AgCuZnSnTe$_{4}$ (No. 40) by PET-OMAD-S (machine-learned potential) -> volume 29.7 Å³ per atom
MgCd$_{3}$Hg$_{2}$Te$_{6}$ (No. 5) by WC -> calculated smallest direct gap 0.485 eV
Hf$_{2}$Ir$_{2}$Co$_{2}$InPb (No. 115) by PBEsol -> net magnetic moment 0.35 μB per atom
Co$_{2}$BiAsS$_{2}$ (No. 4), keeping the Ir$_{2}$BiAsS$_{2}$ lattice by TASK (remark: doubtful) -> mean electron effective mass 2.12 electron masses
ordered Si$_{0.5}$Ge$_{0.5}$ (No. 51) by PBEsol -> shear modulus (Hill average) 56.04 GPa, Young's modulus (Hill average) 136.6 GPa, Poisson's ratio (Hill average) 0.219, Vickers hardness (empirical estimate) 8.462 GPa, longitudinal speed of sound in a polycrystal 6.297 km/s, transverse speed of sound in a polycrystal 3.776 km/s
MnPd$_{3}$Ag$_{4}$ (No. 71), ferromagnetic (001) planes stacked antiferromagnetically by PBEsol -> net magnetic moment 0.00 μB per atom
Hg$_{2}$CrAl$_{3}$O$_{8}$ (No. 166) by PET-OMat-S (machine-learned potential) -> elastic constant C44 41.17 GPa, Poisson's ratio (Hill average) 0.354, longitudinal speed of sound in a polycrystal 5.702 km/s, transverse speed of sound in a polycrystal 2.710 km/s, elastic Debye temperature 402.7 K
CuCoAl$_{2}$ (No. 123) by PBEsol+DMFT -> largest lasting moment of a d shell in the paramagnet 0.258 μB, largest instantaneous moment of a d shell 1.327 μB, mass enhancement of the quasiparticles 1.408
CuZnO$_{2}$ (No. 59) by PBEsol -> density 7.040 g/cm³, mean distance to the nearest neighbour 2.071 Å, lattice constant a 3.031 Å, lattice constant b 4.143 Å, lattice constant c 6.045 Å, mean distance from the Cu site to its 6 nearest neighbours 2.121 Å
CuMnGaS$_{3}$ (No. 1), AFM ↑↓↑↓ by WC -> largest spin moment on one atom 4.263 μB, energy relative to the parallel start -16.97 meV per Mn atom
NbVPt14 (P-1) by HSE06 -> formation energy -0.40 eV per atom
Fe$_{2}$Pt$_{2}$PdNi$_{2}$ (No. 12), [001] axis strained uniaxially by +1% by PBEsol -> density of states within about 0.2 eV of the Fermi level 0.913 states/eV per atom, spin polarisation near the Fermi level -50.24 %, largest spin moment on one atom 2.853 μB, energy relative to the unstrained cell 0.716 meV/atom, uniaxial stress, positive in tension 1.891 GPa
Mn$_{3}$AlB$_{4}$ (No. 47), biaxial ε$_{∥}$ = -2%, (001) plane by SevenNet-l3i5 (machine-learned potential) (remark: doubtful: it relaxed to a cell whose proportions differ from the given one's by over 8%) -> energy relative to the unstrained cell 8.219 meV/atom, mean in-plane stress, positive in tension -7.716 GPa
CH$_{3}$Cl$_{3}$Sn (No. 62), under an applied pressure of 4 GPa by r2SCAN+D3(BJ) -> mean electron effective mass 0.70 electron masses
Nb$_{6}$InSn (No. 200) by PBEsol+DMFT -> largest lasting moment of a d shell in the paramagnet 0.198 μB, largest instantaneous moment of a d shell 1.751 μB, mass enhancement of the quasiparticles 1.147
Sr6AgPt (P-3) by LDA -> density of states within about 0.4 eV of the Fermi level 0.620 states/eV per atom
carbon disulfide (CS$_{2}$) (No. 64), under an applied pressure of 0.5 GPa by LDA (remark: doubtful: it relaxed to a cell whose proportions differ from the given one's by over 8%) -> calculated smallest direct gap 2.245 eV
Mg3Ag4Al (I4/mmm) by SG4 -> density of states within about 0.2 eV of the Fermi level 0.224 states/eV per atom
ordered Hf$_{0.75}$Zr$_{0.25}$Cu (No. 123) by r2SCAN -> density of states within about 0.2 eV of the Fermi level 0.655 states/eV per atom, spin polarisation near the Fermi level 22.55 %
B27 titanium monosilicide, shear strain of +3% between the [010] and [001] directions by HSE06 -> density of states within about 0.2 eV of the Fermi level 0.197 states/eV per atom, energy relative to the unstrained cell 4.282 meV/atom, shear stress 3.120 GPa
Sn3Cd3SSe5 (P3m1), on the lattice of Pb3Cd3SSe5 by HSE06 -> calculated band gap 1.06 eV
CMn2 (C2/m), spins up-up-down-down by PBEsol+SOC -> net magnetic moment 0.00 μB per atom
CrTeBr (No. 160) by MGGAC -> net magnetic moment 1.00 μB per atom
Mn$_{8}$CoNi$_{3}$Al$_{4}$ (No. 215), under uniaxial strain of +1.6% in the [110] direction, other dimensions fixed by PBEsol (remark: doubtful) -> net magnetic moment 0.40 μB per atom